formula & case & theory & remark & shortest B-N distance from the solute [Å] & Bader charge of the B solute [e] & Voronoi volume of the B solute [Å³] \\
\hline
interstitial B in the coincidence interface between N-terminated WC-type TaN(0001) and Si-terminated CoSi$_2$(111) & ground-state solute site, one solute per 0.86 nm² of interface, lattice-matched at 7:12 surface cells with a 10.9° twist, TaN strained by -2.2% and -2.2% & r2SCAN & an idealized interface, with no sites tried inside the TaN; a lower structure may exist; the clean interface may be only metastable & 1.40 & -0.20 & 8.4 \\